Crystal; System; Theory; Remark; Result
film of AgCuS(010) on PbZrO3(100); -; r2SCAN+rVV10 with HSE06 band edges; -; "band offset VBM(AgCuS) − VBM(PbZrO3) 0.48 eV; band offset CBM(AgCuS) − CBM(PbZrO3) -1.92 eV"
ScSi(001) deposited on MgAl2Se4(0001); -; r2SCAN+rVV10 with HSE06 band edges; this method failed a lab check: a barrier's change between two metals on one substrate; "n-type barrier height -0.08 eV; p-type barrier height 2.04 eV"
amorphous Ta0.7Ca0.3O2.05 on 4H-SiC; -; r2SCAN; a learned potential made the glass; "dielectric layer mass density 6.231 g/cm^3; electronic contribution to the insulator's dielectric constant 3.615"
ScH2 on Cd2SeTe(001); -; r2SCAN; -; interface energy -0.62 J/m²
Cmcm CrB(010) on P-4m2 AlInAs2(001) [zincblende (100)]; -; r2SCAN+rVV10; -; "shortest distance across the interface 2.43 Å; interface dipole barrier -0.02 eV"
a-Si0.8La0.2O1.38N0.35 gate dielectric on GaN; -; r2SCAN; a learned potential made the glass; "dielectric layer mass density 3.290 g/cm^3; electronic contribution to the insulator's dielectric constant 2.835"
arsenene/MoSi2N4 bilayer; -; r2SCAN+rVV10 with HSE06 band edges; -; band offset CBM(arsenene) − CBM(MoSi2N4) 0.067 eV
TaGe2 on Si(110); -; r2SCAN; -; interface energy 0.91 J/m²
F as an interstitial at the interface of NiGe(001) on Ge(001); 1.03×10¹⁴ per cm²; r2SCAN; "another sort of site lies lower; the Fermi level reaches a band edge; an idealized interface; this method failed its lab check"; "electron Schottky barrier height 0.39 eV; barrier height for hole injection from the contact -0.04 eV"
Zn_Ga substitutional defect at the interface between Au(001) and GaAs(001); 1.56 x 10^14 cm^-2; HSE06; "an idealized interface; the same calculation in r2SCAN failed its lab check on Si and Ge"; "relative energy (Ga site in bulk-like GaAs vs. main interface site) 0.87 eV; ΔE vs. main interface site (Ga site, 3rd atomic layer of GaAs) 0.34 eV; energy with respect to the main interfacial site when replacing gallium in the first atomic layer of GaAs 0.00 eV"
arsenene/In2Se3-oct bilayer; -; HSE06 with r2SCAN's spin-orbit shift; -; "calculated bandgap of In2Se3-oct 1.504 eV; calculated bandgap of arsenene 2.117 eV"
IrZr on top of a-HfO2; -; r2SCAN; a learned potential made the glass; "vacuum work function of the electrode cleaved from the insulator 3.438 eV; unrelaxed W_ad 3.430 J/m²"
Cd(0001) on Al2O3(11−20) (corundum structure); -; r2SCAN+rVV10 with HSE06 band edges; -; n-type barrier height 2.46 eV
Fm-3m MgO(100) on Pnma SrY2O4(100); -; r2SCAN+rVV10; -; "work of separation 0.54 J/m²; shortest distance across the interface 2.12 Å; interface dipole barrier 0.73 eV"
PtS2 monolayer contacted by HfSiS; -; r2SCAN+rVV10; -; "work per unit area to rigidly separate the interface 0.294 J/m²; height of the monolayer above the substrate surface 3.196 Å; contact work function 4.729 eV; shift of the vacuum level caused by the 2D overlayer 0.240 eV"
ZrAl3 on 6H-SiC(000-1); -; r2SCAN with HSE06 band edges; this method failed its lab check; "n-type barrier height 2.05 eV; p-type barrier height 0.86 eV"